Computed values

hybrid DFT (HSE06) predicts that Hg₂Zn₄S₃Se₃ (P3m1) (uniaxial strain ∥ [0001]: +2%) (remark: without LO-TO splitting) has a top zone-centre optical mode of 320 cm^-1.